Simulation summary

DFT-PBE run on NbTa2N3 in P-62c, no. 190 finished: density of states within about 0.4 eV of the Fermi level = 0.112 states/eV per atom
DFT (r2SCAN) run on Sn2Ge3Si7 in Cm, no. 8, +1.5% uniaxial strain along [001] finished: density of states within about 0.4 eV of the Fermi level = 0.163 states/eV per atom, energy relative to the unstrained cell = 2.418 meV/atom, uniaxial stress, positive in tension = 2.303 GPa
AM05 run on ZrTi3Si4 in Cc, -0.75% biaxial strain in the (001) plane finished: density of states within about 0.4 eV of the Fermi level = 0.397 states/eV per atom
r2SCAN+rVV10 run on Sn4Cu3Au in Pmma, no. 51 finished: density of states within about 0.4 eV of the Fermi level = 0.324 states/eV per atom
PW91 run on VNbTiN3 in P3m1, no. 156 finished: density of states within about 0.4 eV of the Fermi level = 0.456 states/eV per atom
DFT-PBEsol run on Ti8LiO13 in R-3, no. 148, at 2 GPa finished: density of states within about 0.4 eV of the Fermi level = 0.291 states/eV per atom
DFT (r2SCAN) run on Al7Pt4Co in P2/m, no. 10, at 4 GPa finished: density of states within about 0.4 eV of the Fermi level = 0.365 states/eV per atom
DFT-PBE run on ZnFeSSe in Cm, no. 8 (remark: doubtful) finished: density of states within about 0.4 eV of the Fermi level = 0.688 states/eV per atom